DFT results

r²SCAN-D4//ωB97X-D3(BJ) predicts that the gas-phase protolysis AlH(CH3)2 + PH3 → Al(CH3)2(PH2) + H2 (remark: the same calculation in ωB97M-V missed its lab check on activation energies) has a ΔH‡(298 K) relative to separated reactants on the singlet surface of 31.5 kJ/mol.